First-principles data

When Br_Pd in Pd(100) (site depth 1.9 Å) (Br moves off-site on relaxation) is calculated with r²SCAN+rVV10 on rescaled rev-vdW-DF2 geometries (remark: the same calculation in rev-vdW-DF2 missed its lab check on pure metals; metastable, as the impurity lies over 1 eV lower away from the site), the E_f(Br_Pd) vs. HBr(g) − 0.5 H2(g) and solid Pd is 1.08 eV and the seg. energy (ref. like site at depth 3.9 Å, negative favors this site) is -0.43 eV.
When an O atom (bonded to 3 Ga; 2.63 Å from the defect) at an O vacancy holding one H (charge -1; as H on metal; the missing O was bonded to 3 Ga; nearest metals Ga at 1.7 Å, Ga at 1.9 Å, Ga at 2.2 Å, Ga at 2.7 Å and Ga at 3.2 Å) in a-Ga2O3 is calculated with HSE06 on r²SCAN geometries (remark: such values missed their lab check; a learned potential made the glass; metals trap two of the electrons, and in HSE06 such forms are almost never as stable as charge +1), the ¹⁷O quadrupolar coupling constant C_Q is 6.89 MHz.
When the band of the antisymmetric C-H stretch of CH3 bonded to C (6 modes per cell) at the reacting site after the step O-H* + Hf(NEtMe)4 → O-Hf(NEtMe)3* + HNEtMe on amorphous SiO2 with a surface OH density of 4.1 nm⁻² (simulation cell of 1.5 nm²) is calculated with r²SCAN+rVV10 (remark: one small patch, and a learned potential made the glass; the product may have lower forms), the average bond length for the stretching mode is 1.093 angstrom and the axial component of the bond's Cartesian interatomic force constant is 29.9 eV/Å².
When the gas-phase dissociative electron attachment e⁻ + InMe2(NEtMe) → InMe2⁻ + NEtMe is calculated with PBE0-D3(BJ)//ωB97X-D3(BJ) (remark: not checked against measurements), the thermochemical threshold Eth(0 K) is 1.35 eV.